Calculated properties

Ti2At3Cl3 in P-62m was studied in r2SCAN+rVV10, where its ⟨V_Bader⟩(Ti) equals 10.4 Å3, its ⟨V_Bader⟩(At) equals 48.2 Å3 and its ⟨V_Bader⟩(Cl) equals 32.0 Å3.
hexagonal RbLiSeO4 in P63 was studied in r²SCAN, where its average electron effective mass equals 0.65 m0.